With transition-state theory on r2SCAN+rVV10 (no better than guessing on published processes), we obtain for the initial uptake of SiH3(NSi2H6) after the inhibitor aniline (100 Pa; a layer with a one-molecule gap in each cell wherever it stays) on bare W(110) versus amorphous Si3N4 with 4.3 NH2 and 4.3 NH per nm² (precursor at 10 Pa) (remark: this method missed its lab check on sticking probabilities; first steps on ideal surfaces, not a film's selectivity; one patch of a glass that a learned potential made; the slab has a lower form; this approach missed its lab check on selectivity; uptake on Si3N4 may be too low; uptake on W(110) may be too high) a base-10 logarithm of the uptake rate on W(110) relative to Si₃N₄ at 150 °C of 9.0, a base-10 logarithm of the uptake rate on W(110) relative to Si₃N₄ at 250 °C of 8.3 and a base-10 logarithm of the uptake rate on W(110) relative to Si₃N₄ at 350 °C of 7.8.